Simulation summary

LAK on r2SCAN geometries gives a Zn atom (neighbours O at 1.94, 1.98 and 2.08 Å; nearest metal In at 2.83 Å; 5.28 Å from the defect) with the most spin in its sphere at an O vacancy holding one H (charge 0; as H on metal; the missing O was bonded to 1 In and 3 Zn; nearest metals Zn at 1.7 Å, Zn at 1.9 Å, Zn at 2.6 Å, In at 2.7 Å and Ga at 3.2 Å) in amorphous InGaZnO4 (remark: not checked against measurements; a learned potential made the glass; the isotropic part lacks core polarization; this form is never the stable one in HSE06) an isotropic ⁶⁷Zn hyperfine coupling of 403 MHz, a principal ⁶⁷Zn hyperfine value (smallest in size) of 390 MHz, a principal ⁶⁷Zn hyperfine value (middle in size) of 393 MHz and a principal ⁶⁷Zn hyperfine value (largest in size) of 427 MHz.
r2SCAN+rVV10//rev-vdW-DF2 predicts that the reaction Al(N(CH3)2)* + H* → Al* + HN(CH3)2* on Al-terminated θ-CuAl2(001) (remark: the same calculation in rev-vdW-DF2 missed its lab check; the saddle is only one stage's, and another may be higher; DFT didn't follow the whole path) has an activation barrier from the separately adsorbed reactants of 1.31 eV.
r²SCAN predicts that Vac_{O}–S_{O} in α-quartz silicon dioxide in P3_221 (net spin moment: 0 μB for charge 0, 1 μB for charge -1) (remark: the same atoms are lower as another defect; this method missed its lab check) has a transition level above valence band (0/-1) of 6.59 eV and a transition level below conduction band (0/-1) of 0.02 eV.
rev-vdW-DF2 predicts that an adlayer of cod on Rh(211) (1.07 nm² cell, cod: 1,5-cyclooctadiene) has a work function (0.9 per nm²) of 4.20 eV, a mean Bader charge per adsorbate (0.9 per nm²) of -0.06 e, a work function (1.9 per nm²) of 3.78 eV, a mean Bader charge per adsorbate (1.9 per nm²) of -0.19 e, a work function (2.8 per nm²) of 3.89 eV and a mean Bader charge per adsorbate (2.8 per nm²) of -0.16 e.
PBEsol ΔSCF on r2SCAN+rVV10 geometries gives a surface Co atom (bonded to 7 Si, and to Si of the adsorbate; 0.4 Å below the adsorbate-free surface's top heavy atom) beside reacted SiF4 (split into F3Si (on Co) and F (on Si)) on bare CoSi2(111), ending in a Si-Co-Si trilayer (coverage 0.91 per nm²) (remark: its lab check passed, but had no case like this; other products may be lower) a core-level Co 2p3/2 binding-energy shift (relative to the substrate's own line) of 0.11 eV.
scalar-relativistic r2SCAN gives an isolated system of one neutral nitrogen atom and one neutral cesium atom (lowest-lying state found, taken as positive with the positive pole at Cs) a dipole moment (0.5 Å apart) of 3.16 D, a dipole moment (0.6 Å apart) of 0.93 D, a dipole moment (0.7 Å apart) of -3.09 D, a dipole moment (0.8 Å apart) of -1.59 D, a dipole moment (0.9 Å apart) of -0.22 D and a dipole moment (1 Å apart) of 0.99 D.
rev-vdW-DF2//r2SCAN+rVV10 predicts that SiI4 adsorbed on the amorphous Al2O3 surface carrying 7.2 OH per square nanometre (coverage 0.90 per nm², reacted: split into SiI3 (on O) and I (unbound), 1 I-Si bond opened) (remark: not checked against measurements; one small patch, and a learned potential made the glass; the surface is metastable, as it has a lower form; other products may be lower) has a reactive adsorption energy from the gas (negative if exothermic) of -1.55 eV.
r²SCAN gives an In atom (bonded to 6 O; 3.82 Å from the defect) at interstitial H (charge -1; as H on metal; nearest metals In at 1.8 Å, In at 1.8 Å, In at 3.2 Å, In at 3.3 Å and In at 3.5 Å) in amorphous In-Ga-Zn-O (In:Ga:Zn = 10:1:1) (remark: not checked against measurements; a learned potential made the glass; usually not the lowest form at this charge; includes a lasting rearrangement of the glass; without the cell's charged background, about 0.2 eV higher per unit of positive charge; with the core hole its sign may differ) an initial-state In 1s binding-energy shift (relative to its element's mean in the defect-free film) of -0.27 eV and an initial-state In 1s binding-energy shift (relative to the same atom without the defect) of -0.29 eV.
GGA-PBEsol gives randomly placed Cl atoms on N sites in ZrN in Fm-3m (12.0 per 100 lattice sites, or 24% of the N sites) a density of states at the Fermi level of 0.39 states/(eV atom).
GGA-PBEsol gives Pca2₁ HfO2 with 25% Sn on the cation sites (no applied stress, random alloy modelled by one Hf24Sn8O64 SQS, single-domain, axis convention: 1 the longest axis, 3 parallel to P on the fluorite-referenced branch) (remark: not checked against measurements) an elastic constant C44 of 85 GPa, an elastic constant C55 of 61 GPa and an elastic constant C66 of 115 GPa.
r²SCAN predicts that Al_Hf in the TiN(001)–m-HfO2(010)–TiN(001) capacitor stack with 3.7 surplus O per nm² (in monoclinic HfO2, 5.9 Å from the outermost electrode layer at interface 1, site with 7 O nearest neighbours, areal density 9.4×10¹³ cm⁻²) (remark: one site in one model; not checked against measurements) has a formation energy at the electrode's Fermi level (against fcc Al and hcp Hf) of 2.12 eV.
PW6B95-D3(BJ)//ωB97X-D3(BJ) gives the gas-phase oxidative addition of Si2H6 to Rh(CH2CHCH2)(CO)2 to form Rh(CH2CHCH2)(SiH3)2(CO)2 (remark: the same calculation in ωB97M-V missed its lab check on activation energies) an activation enthalpy at 298 K (from separated reactants, singlet path) of 25.5 kJ/mol.
r2SCAN+rVV10 gives the band of the rock of CH3 bonded to Si (mixed with the antisymmetric Si-C stretch of CH3 bonded to Si; the 3rd highest in wavenumber of 3 such; 2 modes per cell) at the reacting site after the step O-H* + SiMe3(NMe2) → O-SiMe3* + HNMe2 on hydroxylated (001) face of monoclinic-phase HfO2 with bridge-bonded OH at an areal density of 7.6 nm⁻² (supercell cross-section 1.1 nm²) (remark: such values missed their lab check in r2SCAN+rVV10; the product may have lower forms) a harmonic wavenumber of the band's lowest mode of 670 cm-1 and a harmonic wavenumber of the band's highest mode of 678 cm-1.
r²SCAN gives Mo substitution for Si at the (011) TB of C54 TiSi2 (most stable site, one solute atom per 1.13 nm², with a the shortest axis and c the longest) a shortest Mo-Si distance from the solute of 2.45 Å, a shortest Mo-Ti distance from the solute of 2.55 Å, a Bader charge of the Mo solute of -0.16 e and a Voronoi volume of the Mo solute of 14.3 Å³.
HSE06 on r2SCAN geometries predicts that an O atom (neighbours Zn at 1.97 Å (which has 4 O), In at 2.15 Å (5 O), In at 2.19 Å (5 O), In at 2.34 Å (6 O); 2.63 Å from the defect) at an O vacancy holding two H (charge +1; as two H on metals; the missing O was bonded to 4 In and 1 Zn; nearest metals Zn at 1.9 Å, In at 2.4 Å, In at 2.6 Å, In at 2.8 Å and In at 2.8 Å) in amorphous InZnO_x (In/Zn = 5/1) (remark: a learned potential made the glass; the structure isn't a minimum in HSE06; this form is never the stable one in HSE06) has an isotropic ¹⁷O hyperfine coupling of -15.8 MHz, a principal ¹⁷O hyperfine value (smallest in size) of -4.8 MHz, a principal ¹⁷O hyperfine value (middle in size) of -5.0 MHz and a principal ¹⁷O hyperfine value (largest in size) of -37.7 MHz.
r²SCAN predicts that an O vacancy near the Si(001)/SiO2 boundary (model no. 2) (0.2 Å from interface 1 in a-SiO2, coordinated by 2 Si) (remark: one site in one model; one charge is only metastable; the same calculation in HSE06 missed its lab check) has a transition level above valence band of Si (+1/0) of -2.26 eV.
transition-state theory on CCSD(T)//ωB97M-V gives the gas-phase reaction InCl3 + HF → InFCl2 + HCl (remark: not checked against measurements; the saddle lies below the separated products; the barrier from the reactants' complex may be much higher) a log10 of the rate per molecule in s⁻¹ under 100 Pa of the co-reactant (200 °C) of 1.2, a log10 of the rate per molecule in s⁻¹ under 100 Pa of the co-reactant (300 °C) of 2.0 and a log10 of the rate per molecule in s⁻¹ under 100 Pa of the co-reactant (400 °C) of 2.2.
ωB97M(2)//PBE0-D3(BJ) gives gaseous [MoBr4]2 (remark: a ground state's spin is unsure) an energy of the broken-symmetry singlet relative to the quintet of 1.7 kJ/mol.
r²SCAN gives the O atom (of those within 4 Å) whose 1s level changes most at an O vacancy holding two H (charge 0) in amorphous In-Ga-Zn-O (In:Ga:Zn = 2:1:1) (remark: such values missed their lab check; a learned potential made the glass; some sites include a lasting rearrangement of the glass) a size of the quadrupole coupling C_Q of ¹⁷O (mean over 6 sites) of 2.51 MHz, a size of the quadrupole coupling C_Q of ¹⁷O (lowest of 6 sites) of 1.51 MHz, a size of the quadrupole coupling C_Q of ¹⁷O (highest of 6 sites) of 3.51 MHz and a scatter (1σ) of the size of the quadrupole coupling C_Q of ¹⁷O (over 6 sites) of 0.65 MHz.
RPBE//rev-vdW-DF2 gives CNC(CH3)NC(ads) on Co(0001) (remark: the same calculation in rev-vdW-DF2 missed its lab check) a formation energy (against CH4(g), NH3(g) and H2(g)) of 6.91 eV.
PBE0-D3(BJ) gives gaseous [WMe5]2 an energy of the triplet relative to the singlet of 12.5 kJ/mol.
BEEF-vdW on rescaled rev-vdW-DF2 geometries predicts that Al substituting for one Mo atom at a depth of 0.6 Å in Si-terminated Mo3Si(110) (remark: the same calculation in rev-vdW-DF2 missed its lab check on pure metals) has a substitution energy (Al taken from solid Al, Mo returned to solid Mo) of 0.25 eV and a segregation energy (from the like site 4.1 Å deep, negative if this site is favored) of -0.46 eV.
r2SCAN+rVV10 predicts that anatase TiO2 with 3 Ga for Ti and 1 interstitial Ga in 12 formula units (lowest arrangement found, stress-free, space group P1) (remark: not checked against measurements) has a mean bond length of Ti of 1.943 Å, an effective coordination number of Ti of 5.7, a mean bond length of Ga of 1.951 Å and an effective coordination number of Ga of 5.6.
rev-vdW-DF2 predicts that atomic H adsorbed on Ru(0001) precovered with 1.9 (EtCp) per nm² (1.59 nm² cell) has a shortest bond from adsorbate H to surface Ru of 1.88 Å.